Calculations on rutile-type TiO2 with 1 Al on the Ti sublattice and 1 Cl on the O sublattice per 16-formula-unit cell (most stable of the configurations tested, unstressed, monoclinic Cm, axes as in ideal rutile with a ≤ b) with PBEsol (remark: not checked against measurements; the rutile cell can't hold a distortion that may lower it; undoped rutile TiO2 comes out much too soft; includes local shifts around the defects) yield a site-averaged Ti polar displacement δa of 0.006 Å, a mean Ti polar displacement along the b axis of 0.006 Å and a mean polar off-centring of titanium along the c axis of 0.026 Å.
Calculations on (Nd, Ta) co-doped rutile TiO2 with 1 Nd and 1 Ta on Ti sites in 8 formula units (energetically most favorable arrangement found, stress-free (P1), referred to the ideal rutile cell with a ≤ b) with PBEsol (remark: not checked against measurements; functionals give different forms of the rutile cell; undoped rutile TiO2 comes out much too soft; includes local shifts around the defects) yield a site-averaged Ti polar displacement δa of 0.090 Å, a mean Ti polar displacement along the b axis of 0.097 Å and a mean polar off-centring of titanium along the c axis of 0.039 Å.
Calculations on rutile TiO2 ((110) film at +3% biaxial strain, space group Ima2, the ideal rutile cell's axes a ≤ b) with PBEsol (remark: not checked against measurements; undoped rutile TiO2 comes out much too soft) yield a site-averaged Ti polar displacement δa of 0.000 Å, a mean Ti polar displacement along the b axis of 0.000 Å and a mean polar off-centring of titanium along the c axis of 0.063 Å.
Calculations on perovskite CaTiO3 with 1 Ca replaced by La and 1 O by N in a supercell of 8 formula units (most favorable arrangement found, cell and ions relaxed, space group P1, referred to pseudo-cubic axes a ≤ b ≤ c) with LDA (remark: not checked against measurements; functionals disagree on how polar it is; includes local shifts around the defects) yield a site-averaged Ti polar displacement δa of 0.009 Å, a mean Ti polar displacement along the b axis of 0.019 Å and a mean polar off-centring of titanium along the c axis of 0.003 Å.
With LDA, we obtain for rutile TiO2 with 2 Sc_Ti and 1 V_O per 8-f.u. cell (+2% biaxially strained (110) film, most stable arrangement identified, orthorhombic Imm2, axes as in ideal rutile, taking a ≤ b) (remark: not checked against measurements; functionals disagree on whether it's polar; for one orientation of the dopants; undoped rutile TiO2 comes out much too soft; includes local shifts around the defects) a site-averaged Ti polar displacement δa of 0.034 Å, a mean Ti polar displacement along the b axis of 0.034 Å, a mean polar off-centring of titanium along the c axis of 0.000 Å and a P_ion (formal charges) of 3.9 μC/cm².
With LDA, we obtain for hafnium-alloyed rutile TiO2 containing 1 Hf in place of Ti per 8 formula units (P1 structure, (101) film constrained to the SnO2 lattice, directions refer to the ideal rutile unit cell) (remark: not checked against measurements; for one orientation of the dopants; undoped rutile TiO2 comes out much too soft; includes local shifts around the defects) a site-averaged Ti polar displacement δa of 0.025 Å, a mean Ti polar displacement along the b axis of 0.025 Å and a mean polar off-centring of titanium along the c axis of 0.012 Å.
With LDA, we obtain for perovskite-structured SrTiO3 ((111) film clamped to the lattice of SrNbO3, space group Cc, pseudocubic axes a ≤ b ≤ c) (remark: not checked against measurements; omits the quantum motion that keeps real SrTiO3 non-polar) a site-averaged Ti polar displacement δa of 0.099 Å, a mean Ti polar displacement along the b axis of 0.076 Å and a mean polar off-centring of titanium along the c axis of 0.072 Å.
With LDA, we obtain for Ruddlesden-Popper Sr2TiO4 ((001) film at +3% biaxial strain, space group Aea2, the ideal Ruddlesden-Popper cell's axes a ≤ b) (remark: not checked against measurements; functionals give different space groups) a site-averaged Ti polar displacement δa of 0.078 Å, a mean Ti polar displacement along the b axis of 0.078 Å and a mean polar off-centring of titanium along the c axis of 0.000 Å.